Crystal	Space group	Functional	Remark	Formation enthalpy [eV/atom]
monoclinic Al5 In1 P5 Sb1	Cm	HSE06 hybrid DFT	doubtful: it includes the strain energy of another functional's geometry	-0.5